DFT results

* ordered Sc0.5In0.5N [Amm2], neutral indium monovacancy (V_{In}) (site 2 of 3), 24-atom simulation cell: WC (remark: doubtful: the moment doesn't fit the electron count, so bands are partly filled on this k-mesh) net spin moment of the cell 0.818 μB, largest spin moment on one atom 0.109 μB
* Pd2GeSi [Pmn21], (100) surface, 6.9 Å film: DFT (LDA) work function 4.83 eV
* ordered GaTe0.25Se0.75 [Cm]: r²SCAN+D3(BJ) mean distance from Te to its 3 nearest neighbours 2.620 Å
* Co2Al5 [P63/mmc], neutral Co interstitial, 28-atom cell, Co-rich: TPSS (remark: doubtful: it includes the strain energy of another functional's geometry) defect formation energy 0.73 eV
* KAlTe2 [I4/mcm], silicon on the aluminum site (Si_{Al}), -2% biaxial strain in the (001) plane, 1/8 doping: AM05 (remark: doubtful: it includes the strain energy of another functional's geometry) substitution energy 1.79 eV
* BaCd2P2 [P-3m1], (10-11)-oriented surface, slab thickness = 3.4 Å: PBE0@PBE electron affinity 2.15 eV
* MnWSi2 [Amm2], (010)-oriented surface, slab thickness = 9.0 Å: DFT-PBE (remark: doubtful) calculated band gap 0.00 eV
* MgZnAl4O8 [F-43m], neutral O vacancy (next to 3 Al and 1 Mg), 28-atom cell: HSE06@PBE calculated widest gap near the Fermi level 3.232 eV, calculated gap between filled and empty levels 3.232 eV
* zirconium nitride [P6_3/mmc]: DFT-PBEsol density of states within about 0.2 eV of the Fermi level 0.344 states/eV per atom, mean Fermi velocity 5.678 10⁵ m/s
* iron palladium [P6_3/mmc], (10-10)-oriented surface, slab thickness = 4.6 Å: DFT-PBE (remark: doubtful: it includes the strain energy of another functional's geometry) surface energy 1.47 J/m²
* Ga3BP4 [P-43m]: DFT-PBEsol hole mass (harmonic mean over directions) 0.325 m_e, shear modulus (Hill average) 64.76 GPa, Young's modulus (Hill average) 159.7 GPa, highest zone-centre vibration of the computed cell 588.5 cm⁻¹, energy of mixing from BP and GaP in the F-43m structure 131.6 meV/atom, Poisson's ratio (Hill average) 0.233
* TiSeTe [P-3m1], neutral Ti vacancy, under +1% of biaxial strain in the (0001) plane (on the ordered crystal's own axes), 24-atom cell: optB88-vdW density of states within about 0.4 eV of the Fermi level 0.566 states/eV per atom